We ran r²SCAN+rVV10 on the ligand transfer Cl* + CF3COOH → CF3COO* + HCl, which hands CF3COO to a top Hf atom (originally bonded to 4 O and 3 Cl) on m-HfO2(-111) chlorinated to 9.2 Cl per nm² (cell area 1.31 nm²) (remark: not checked against measurements; includes the strain of a crowded layer) and found that its adsorption energy E_ads prior to reaction, with negative values for exothermic adsorption is -0.53 eV and its reaction energy from the separated reactants to the separated products, in the surface's lowest form found is -0.49 eV.
We ran r²SCAN+rVV10 on the reaction Zn(C2H5)2(g) + H* → ZnC2H5* + C2H6(g) (exchange with a surface group; the molecule's C atom bonds to the surface group's H atom, and the rest of the molecule stays on the surface) at a surface N atom on H-covered AlN(000-1) (top layer 75% H-covered, surface cell of 1.00 nm²) (remark: not checked against measurements) and found that its binding energy of the reactant to the surface (negative if bound) is -1.23 eV, its overall reaction energy ΔE (isolated reactants → isolated products) is -1.02 eV, its reaction energy ΔEr before product desorption, referenced to the separated reactants is -1.29 eV and its energy cost of releasing the product molecule from the surface into the gas phase is 0.27 eV.
When the etch step (*O)2SiF2 + Cl(g) → (*O)SiClF2 + *O• (Cl• breaking the Si-O back bond, from the Si side) on a-SiO2 with 4.1 F/nm² (initial Si site coordination: 2 F at 1.56/1.58 Å + 2 O at 1.60/1.61 Å, A_cell = 1.45 nm²) is calculated with HSE06-D3(BJ)//r²SCAN+rVV10 with a ωB97M-V cluster correction (remark: not checked against measurements; one patch of a glass that a learned potential made; one site of one small amorphous model; the surface is metastable, as it has a lower form; without the halogen atom's spin-orbit coupling), the adsorption energy E_ads prior to reaction, with negative values for exothermic adsorption is -0.18 eV and the ΔE from the separated reactants to the product is 1.27 eV.
When the reaction AsH2C(CH3)3(g) → AsHC(CH3)3* + H* (dissociative adsorption) at the two atoms of one dimer (bare As and bare As) on clean InAs(001) β2(2×4) (top-layer dimer, 2.96 nm² cell) is calculated with rev-vdW-DF2//r²SCAN+rVV10 (remark: not checked against measurements; the adsorbed state is at another site), the E_ads of the unreacted molecule (negative = bound) is -0.82 eV.
When the ligand transfer F* + HCOOH → HCOO* + HF, which hands HCOO to a top Sc atom (originally bonded to 5 F) on fivefold site of ScF3(100) (cell area 1.62 nm²) is calculated with HSE06-D3(BJ)//r²SCAN+rVV10 (remark: not checked against measurements), the adsorption energy E_ads prior to reaction, with negative values for exothermic adsorption is -1.74 eV, the ΔE from separated reactants to adsorbed products, prior to desorption is -1.36 eV and the reaction energy from the separated reactants to the separated products, in the surface's lowest form found is -0.73 eV.
When the ligand transfer F* + ZrCl4 → Cl* + ZrFCl3, which hands Cl to a top Zn atom (originally bonded to 4 F and 1 O) on fluorinated wurtzite ZnO(10-10), with 11.9 F per nm² (1.34 nm² cell) is calculated with RPBE//r²SCAN+rVV10 (remark: not checked against measurements; other bonds change too; the surface is metastable, as it has a lower form), the adsorption energy E_ads prior to reaction, with negative values for exothermic adsorption is 0.05 eV.
We ran HSE06-D3(BJ)//r²SCAN+rVV10 on the reaction SiH4(g) → SiH3* + H* (dissociative adsorption) at two top atoms that face each other across a trough (bare Si and bare Si) on Si(110) with H termination away from the reaction site (surface supercell of 1.25 nm²) (remark: not checked against measurements) and found that its E_ads of the unreacted molecule (negative = bound) is -0.28 eV and its ΔE_rxn from the separated reactants to the product is -2.51 eV.
When the reaction O-H* + YCp3 → O-Y(C5H5)2* + CpH (first ligand exchange) on bixbyite Y2O3(111) ALD starting surface with 3.1 bridging hydroxyls (OH) per nm² (surface supercell of 1.94 nm²) is calculated with r²SCAN+rVV10 (remark: not checked against measurements), the E_ads of the unreacted molecule (negative = bound) is -1.60 eV, the reaction energy ΔE, separated reactants → separated products is -0.72 eV, the energy change from the separated reactants to the separated products, at the energetically preferred site found is -0.80 eV, the energy of the adsorbed products relative to the separated reactants, before desorption is -1.18 eV and the E_des (product) is 0.46 eV.
When the ligand transfer F* + SiHCl(CH3)2 → Cl* + SiHF(CH3)2, which hands Cl to a top Sn atom (originally bonded to 5 O and 1 F) on fluorinated (110)-oriented rutile SnO2 with a surface fluorine concentration of 9.3 atoms nm⁻² (cell area 1.29 nm²) is calculated with rev-vdW-DF2//r²SCAN+rVV10 (remark: not checked against measurements; sensitive to the slab's thickness), the adsorption energy E_ads prior to reaction, with negative values for exothermic adsorption is -0.45 eV, the overall reaction energy, separated reactants to separated products is -0.61 eV, the ΔE from separated reactants to adsorbed products, prior to desorption is -1.02 eV and the reaction energy of the product desorption step is 0.40 eV.
We ran r²SCAN+rVV10 on the reaction N-Ti(C5H5)(NMe2)2* + NH3 → N-Ti(C5H5)(NH2)(NMe2)* + HNMe2 (co-reactant's ligand exchange; following N-H* + TiCp(NMe2)3 → N-Ti(C5H5)(NMe2)2* + HNMe2; the grafted Ti is bonded to one N of the surface) on TiN(111), with a full layer of NH in the places of the next N (0.93 nm² cell) (remark: not checked against measurements) and found that its E_ads of the unreacted molecule (negative = bound) is -0.44 eV, its reaction energy ΔE, separated reactants → separated products is 0.13 eV, its energy change from the separated reactants to the separated products, at the energetically preferred site found is -0.47 eV, its energy of the adsorbed products relative to the separated reactants, before desorption is -0.31 eV and its E_des (product) is 0.44 eV.
We ran r²SCAN+rVV10 on the ligand transfer O* + NbCl5 → O-NbCl4* + Cl*, which hands Cl to a top Mg atom (originally bonded to 5 O) on bare (100) facet of MgO (cell area 1.41 nm²) (remark: not checked against measurements) and found that its adsorption energy E_ads prior to reaction, with negative values for exothermic adsorption is -2.69 eV.
We ran r²SCAN+rVV10 on the reaction SiH3CH3(g) → SiH3* + CH3* (dissociative adsorption; SiH3 goes to the Sn atom and CH3 to the Ge atom) at the two atoms of one dimer (bare Ge and bare Sn) on otherwise H-passivated Ge(001)-2×1 surface (surface supercell of 2.56 nm²) (remark: not checked against measurements) and found that its E_ads of the unreacted molecule (negative = bound) is -0.51 eV and its reaction energy at the most stable site found, from separated reactants to product is -1.28 eV.
We ran rev-vdW-DF2//r²SCAN+rVV10 on the reaction AsH3(g) → AsH2* + H* (dissociative adsorption; AsH2 goes to the Ga atom and H to the N atom) at two top atoms that face each other across a trough (bare Ga and bare N) on clean GaN(10-10) (1.32 nm² cell) (remark: not checked against measurements) and found that its E_ads of the unreacted molecule (negative = bound) is -0.73 eV and its ΔE_rxn from the separated reactants to the product is -1.83 eV.
We ran r²SCAN+rVV10 on the reaction Zn(CH3)2(g) → ZnCH3* + CH3* (dissociative adsorption; ZnCH3 goes to the As atom and CH3 to the Ga atom) at two top atoms that face each other across a trough (bare Ga and bare As) on clean (110) face of GaAs (surface supercell of 1.35 nm²) (remark: not checked against measurements) and found that its E_ads of the unreacted molecule (negative = bound) is -0.72 eV and its ΔE_rxn from the separated reactants to the product is -0.93 eV.
When the reaction O-H* + InMe3 → O-InMe2* + CH4 (first ligand exchange) on 4H-SiC(0001) with a monolayer of OH bonded atop the surface Si atoms, one per Si (simulation cell of area 0.98 nm²) is calculated with HSE06-D3(BJ)//r²SCAN+rVV10 with a ωB97M-V cluster correction (remark: not checked against measurements; on the hexagonally stacked one of this polytype's two terraces), the binding energy of the reactant to the surface (negative if bound) is -0.70 eV, the overall reaction energy ΔE (isolated reactants → isolated products) is -1.76 eV, the reaction energy ΔEr before product desorption, referenced to the separated reactants is -1.95 eV and the energy cost of releasing the product molecule from the surface into the gas phase is 0.19 eV.
We ran HSE06-D3(BJ)//r²SCAN+rVV10 on the reaction AsH3(g) + Cl* → AsH2* + HCl(g) (exchange with a surface group; the molecule's H atom bonds to the surface group's Cl atom, and the rest of the molecule stays on the surface) at a surface In atom on otherwise clean 2×2-reconstructed InP(111)A (adjacent P-H group, surface supercell of 1.80 nm²) (remark: not checked against measurements) and found that its E_ads of the unreacted molecule (negative = bound) is -0.67 eV, its reaction energy ΔE, separated reactants → separated products is 0.85 eV, its energy of the adsorbed products relative to the separated reactants, before desorption is 0.34 eV and its E_des (product) is 0.51 eV.
When the etch step (*Si)2SiCl2 + HCl(g) → (*Si)SiCl3 + *SiH (HCl breaking the Si-Si back bond; once the site has reacted with 1 Cl2) on Cl-terminated Si0.5Ge0.5(100)-(2×1) with one Cl per dimer atom (attack on the 2.33 Å bond of Si, initial distances to Cl, Cl, Si and Si of 2.04, 2.06, 2.33 and 2.33 Å respectively, 1.22 nm² slab cell) is calculated with HSE06-D3(BJ)//r²SCAN+rVV10 (remark: not checked against measurements; includes the strain of a crowded layer; one random arrangement of the alloy), the adsorption energy ΔE_ads of the unreacted species (more negative = more strongly bound) is -0.19 eV, the reaction energy ΔEr (product relative to isolated reactants) is -0.72 eV and the reaction energy from separated reactants to product at the most favorable site found is -1.00 eV.
When the reaction PH3(g) → PH2* + H* (dissociative adsorption) at the two atoms of one dimer (bare As and bare As) on β phase of the c(4×4) reconstruction of clean AlAs(001) (mid-block dimer, 1.28 nm² cell) is calculated with HSE06-D3(BJ)//r²SCAN+rVV10 (remark: not checked against measurements), the binding energy of the reactant to the surface (negative if bound) is -0.36 eV.
When the reaction SiH2I2(g) → SiH2I* + I* (dissociative adsorption; SiH2I goes to the Ge rest atom and I to the Ge adatom) at an adatom and the nearest rest atom (bare Ge and bare Ge) on clean Ge(111)-2x2, adatom model (surface supercell of 1.66 nm²) is calculated with r²SCAN+rVV10 (remark: not checked against measurements), the E_ads of the unreacted molecule (negative = bound) is -0.55 eV and the ΔE_rxn from the separated reactants to the product is -1.61 eV.
When the reaction H2O(g) + CH3* → OH* + CH4(g) (exchange with a surface group; the molecule's H atom bonds to the surface group's C atom, and the rest of the molecule stays on the surface) at a surface In atom on H/InN(0001), with the reaction site excluded from the H coverage (three out of four top-layer atoms carry H, as does an In next to the site, 1.30 nm² simulation cell) is calculated with RPBE//r²SCAN+rVV10 (remark: not checked against measurements), the E_ads of the unreacted molecule (negative = bound) is -0.49 eV, the reaction energy ΔE, separated reactants → separated products is -0.80 eV, the energy of the adsorbed products relative to the separated reactants, before desorption is -0.38 eV and the E_des (product) is -0.42 eV.
When the ligand transfer F* + Si(CH3)3(NMe2) → NMe2* + SiF(CH3)3, which hands NMe2 to a top Al atom (originally bonded to 4 F and 2 O) on glassy AlOF (cell area 1.39 nm²) is calculated with ωB97M-V//r²SCAN+rVV10 (remark: not checked against measurements; one site of one small amorphous model; the starting site has a lower form), the adsorption energy E_ads prior to reaction, with negative values for exothermic adsorption is -0.75 eV, the overall reaction energy, separated reactants to separated products is -0.40 eV, the ΔE from separated reactants to adsorbed products, prior to desorption is -1.58 eV and the reaction energy of the product desorption step is 1.19 eV.
We ran rev-vdW-DF2//r²SCAN+rVV10 on the ligand transfer F* + Zn(acac)2 → acac* + ZnF(acac), which hands acac to a top Li atom (originally bonded to 5 F) on LiF(100) (1.18 nm² cell) (remark: not checked against measurements; crowded by its periodic images) and found that its adsorption energy E_ads prior to reaction, with negative values for exothermic adsorption is -0.86 eV.
We ran HSE06-D3(BJ)//r²SCAN+rVV10 on the reaction GaCl3(g) → GaCl2* + Cl* (dissociative adsorption; GaCl2 goes to the P atom and Cl to the Ga atom) at two bonded surface atoms (bare Ga and bare P) on clean GaP(110) (1.25 nm² cell) (remark: not checked against measurements) and found that its binding energy of the reactant to the surface (negative if bound) is -2.67 eV and its ΔE_rxn (separated reactants → product) is -2.10 eV.
When the ligand transfer F* + SiCl4 → Cl* + SiFCl3, which hands Cl to a top Zr atom (originally bonded to 5 F and 3 O; already with 1 Cl in place of as many F) on fluorinated m-ZrO2(-111), F areal density 18.0 × 10¹⁴ cm⁻² (cell area 1.33 nm²) is calculated with rev-vdW-DF2//r²SCAN+rVV10 (remark: not checked against measurements; the starting surface has a lower form; the surface is metastable, as it has a lower form), the adsorption energy E_ads prior to reaction, with negative values for exothermic adsorption is -0.35 eV, the ΔE from separated reactants to adsorbed products, prior to desorption is 0.38 eV and the reaction energy from the separated reactants to the separated products, in the surface's lowest form found is 0.06 eV.